Calculated properties

Cu2ZnHfS2Te2 (Fmm2), at 4 GPa; hybrid DFT (HSE06); computed band gap 1.2 eV
Zn3Cu2 (P-3m1), fixed Cu2Al3 cell; HSE03; computed band gap 0.0 eV
Ti2CN (P-3m1); SCAN; volume per atom 10 Å³/atom
Lu2HfO5 (C2/c); DD-RSH-CAM; computed band gap 7.7 eV
Sc3LuO6 (R3); HLE16; conduction-band effective mass 2.47 mₑ
L21 AlRu2Nb, uniaxial strain ε = +0.5% along [111]; DFT (PBEsol); electronic density of states near the Fermi level (within about 0.2 eV) 0.081 states/eV per atom; strain energy 0.331 meV atom⁻¹; uniaxial stress (tension positive) 1.499 GPa
Ga2ZnTi (P4/mmm); DFT (r2SCAN); electronic density of states near the Fermi level (within about 0.2 eV) 0.260 states/eV per atom; average electron speed at the Fermi level 7.215 10⁵ m/s; polarization-averaged intraband plasma energy 5.320 eV; ab-plane unscreened plasma frequency 5.235 eV; c-axis Drude plasma frequency 5.485 eV; orientation-averaged ρλ product 14.46 10⁻¹⁶ Ω m²
Ca2AsP7 (P1); evGW0@r²SCAN; computed lowest direct band-gap energy E_dir 1.674 eV
TiMoSe2Te2 (P2/m); rVV10; ρ_calc 6.282 g/cm^3; nearest-neighbor distance averaged over all atoms 2.651 angstrom; lattice parameter a 6.169 angstrom; lattice parameter b 3.569 angstrom; c-axis length 6.696 angstrom; β (conventional cell) 93.23 °
K2CsP (Fm-3m); DFT (PBEsol); volume per atom 33 Å³/atom
Al2LiS3I (Cm); PET-MAD-S 1.6 (machine-learned potential); isotropic shear modulus μ (Hill approximation) 19.40 GPa; Young's modulus (Voigt–Reuss–Hill average) 48.71 GPa; Poisson's ratio ν_H in the Hill approximation 0.255; longitudinal sound velocity v_l (polycrystalline) 4.561 km/s; aggregate shear-wave velocity V_S 2.614 km/s; Debye characteristic temperature from elastic data 300.9 K
Au2MgSiSe4 (Pmn2_1); hybrid DFT (HSE06); computed lowest direct band-gap energy E_dir 2.183 eV; isotropic shear modulus μ (Hill approximation) 7.29 GPa; Young's modulus (Voigt–Reuss–Hill average) 18.35 GPa; Poisson's ratio ν_H in the Hill approximation 0.259; longitudinal sound velocity v_l (polycrystalline) 1.921 km/s; aggregate shear-wave velocity V_S 1.095 km/s
ZnCuRu (P4/nmm), fixed RuCuAl cell; DFT (r2SCAN); nearest-neighbor distance averaged over all atoms 2.518 angstrom; mean distance d_avg of the 14 nearest atoms from the Zn site 2.724 angstrom
HfK2I6 (R-3); PET-OMat-S+D3(BJ) (machine-learned potential); isotropic shear modulus μ (Hill approximation) 3.37 GPa; Young's modulus (Voigt–Reuss–Hill average) 9.29 GPa; elastic stiffness coefficient c11 20.21 GPa; elastic stiffness coefficient c12 11.75 GPa; elastic stiffness coefficient c13 7.51 GPa; elastic stiffness coefficient c33 21.41 GPa
PdCu (P3m1), fixed RhPd cell; DFT (PBEsol); electronic density of states near the Fermi level (within about 0.2 eV) 0.620 states/eV per atom; average electron speed at the Fermi level 5.232 10⁵ m/s; polarization-averaged intraband plasma energy 6.239 eV; ab-plane unscreened plasma frequency 6.706 eV; c-axis Drude plasma frequency 5.178 eV; orientation-averaged ρλ product 8.078 10⁻¹⁶ Ω m²
Al2GaY3N6 (P3m1); MACE-MPA-0 (machine-learned potential) (remark: without LO-TO splitting); highest Γ-point phonon frequency 692 1/cm